DFT results

Crystal & Space group & Method & Remark & ΔH_mix relative to Nb2WSe6 (C2/m) and Nb2WS6 (C2/m) [meV atom⁻¹] \\
\hline
Nb2WSeS5 & Cm & PET-MAD-S 1.6 (machine-learned potential) & doubtful: it includes the strain energy of another functional's geometry & 2.065 \\